First-principles data

| Formula | Symmetry | System | Method | Remark | Result |
|---|---|---|---|---|---|
| clean α-Al2O3(0001) surface | - | surface Al atom (bonded to H and 3 O; 0.6 Å above the adsorbate-free surface's top heavy atom) beside reacted AlHMe2 (split into CH3Al (on O), H (on Al) and CH3 (on Al)), coverage 0.73 per nm² | r2SCAN on r2SCAN+rVV10 geometries | other products may be lower | Bader atomic charge q(Al) in the electronic ground state 2.41 e; Bader charge on Al in the core-hole state, including the charge of the hole 2.74 e |
| bare RuAl(110) | - | surface Al atom (bonded to 6 Ru and 3 Al, and to F of the adsorbate; level with the adsorbate-free surface's top heavy atom) beside reacted HF (split into F (on Al and Ru) and H (on Ru)), coverage 1.00 per nm² | r2SCAN on r2SCAN+rVV10 geometries | other products may be lower | Bader atomic charge q(Al) in the electronic ground state 2.10 e; Bader charge on Al in the core-hole state, including the charge of the hole 0.98 e |
| wurtzite AlN | P63mc | C on N's site next to interstitial H, charge 0, atom: Al with 3 N at 1.89 to 1.90 Å and 1 C at 1.94 Å, 1.9 Å from the defect | DFT (r2SCAN) | - | ground-state q_Bader(Al) 2.39 e; change in Al Bader charge relative to the perfect crystal -0.01 e |